{"formula": "monoclinic ZrO2", "sg": "P21/c", "case": "vacancy of O next to a vacancy of O, charge +1, spin 1/2, on the O site with 4 Zr at a mean 2.21 Å and the O site with 3 Zr at a mean 2.09 Å, about C1 symmetry", "xc": "PBEsol on HSE06 geometries", "net spin on all the O atoms [electrons]": 0.32, "net spin on all the Zr atoms [electrons]": 0.68}